DFT results

ScInGa2O6 (R3), +1.5% biaxial strain in the (0001) plane by GLLB-SC -> computed Eg^dir 4.870 eV
scandium tantalate (P-4m2) by r2SCAN0 -> computed Eg^dir 5.505 eV
KCO2 (Pbam), +3% shear deformation between [010] and [001] by hybrid DFT (HSE06) -> computed Eg^dir 4.478 eV
GeSnO4 (Cmmm) by DFT-LDA -> computed Eg^dir 0.883 eV